| compound | case | functional | remark | result |
|---|---|---|---|---|
| amorphous SiO2 with 4.1 OH per nm² | reaction W(CO)6 → W(CO)5* + CO at a full inhibitor layer of (dimethylamino)trimethylsilane (bound by SiMe3(NMe2) + H* → SiC3H9* + C2H7N; 2.8 per nm²), 1.45 nm² cell | rev-vdW-DF2//r2SCAN+rVV10 | not checked against measurements; one patch of a glass that a learned potential made; the slab has a lower form | energy of the adsorbed products relative to the separated reactants 1.50 eV; net reaction energy with reactants and products at infinite separation 1.58 eV |
| elementary step cyclo[C(CH₂CH₃)CH₂CH₂CH₂CH]* → cyclo[C(CH₂CH₃)CH₂CH₂CHCH]* + H* on the Mo(110) surface | - | r2SCAN+rVV10//rev-vdW-DF2 | not checked against measurements | reaction energy at infinite separation of the adsorbed species -0.59 eV |
| elementary step cyclo[C(CHCH₂)CH(O)CHCHCHCH]* → cyclo[C(CHCH)CH(O)CHCHCHCH]* + H* on the Ru(101̄5) surface | - | r2SCAN+rVV10//rev-vdW-DF2 | not checked against measurements | reaction energy at infinite separation of the adsorbed species -0.19 eV |
| the reaction H2O* → OH* + H* on Rh(111) | - | optB88-vdW//rev-vdW-DF2 | not checked against measurements | reaction energy at infinite separation of the adsorbed species 0.01 eV |
| reaction NiCp2* + H* → Ni(Cp)* + CpH* on Si-terminated NiSi2(111) | - | r2SCAN+rVV10//rev-vdW-DF2 | this method puts whole depositions too far uphill | reaction energy at infinite separation of the adsorbed species -2.25 eV |
| amorphous Al₂O₃ surface bearing 7.2 OH groups per nm² | reaction [C4H9O3P]H* + MoF6 → [C4H9O3P]MoF5* + HF at a full inhibitor layer of butylphosphonic acid (bound by BuPO3H2 + OH* → PC4H10O3* + H2O; 5.4 per nm²), less one molecule per cell,, surface cell area 1.11 nm² | r2SCAN+rVV10 | not checked against measurements; one patch of a glass that a learned potential made; the reference layer relaxed to a lower form; the slab has a lower form | net reaction energy with reactants and products at infinite separation -0.55 eV |
| the reaction AlH2Cl* → AlHCl* + H* on W(110) | - | r2SCAN+rVV10//rev-vdW-DF2 | this method puts whole depositions too far uphill | reaction energy at infinite separation of the adsorbed species -0.23 eV |